Calculated properties

amorphous InGaZnO4 of low density (5.53 g/cm³), O atom (bonded to 2 Ga and 1 Zn; 2.67 Å from the defect) at interstitial H (charge -1; as H on metal; nearest metals In at 1.8 Å, In at 2.3 Å, Ga at 3.2 Å, Zn at 3.5 Å and Ga at 3.5 Å); r2SCAN (remark: not checked against measurements; a learned potential made the glass; usually not the lowest form at this charge; without the cell's charged background, about 0.2 eV higher per unit of positive charge; with the core hole its sign may differ); O 1s binding energy shift in the initial-state approximation, relative to the O mean in the pristine film 0.20 eV; O 1s binding energy shift in the initial-state approximation, relative to the same atom without the defect -0.22 eV